AsPO5 (P2_12_12_1) by DFT-r2SCAN -> r2SCAN-BTE phonon thermal conductivity at 300 K, maximised over all directions 16.05 W/mK
wolframite InTaO4 (P2/c) by ensemble Monte Carlo (on r2SCAN's valleys corrected by HSE06) (remark: with couplings borrowed from higher states) -> maximum electron drift velocity 1.13 10⁷ cm/s, field required for 90% of maximum electron velocity 840 kV/cm, longitudinal electron mobility (∥ E, Monte Carlo) 46 cm²/(V s), average energy per electron in an electric field of 300 kV/cm 0.060 eV, average electron velocity over the first 50 nm at 300 kV/cm 0.70 10⁷ cm/s, drift velocity of electrons in an electric field of 300 kV/cm 0.71 10⁷ cm/s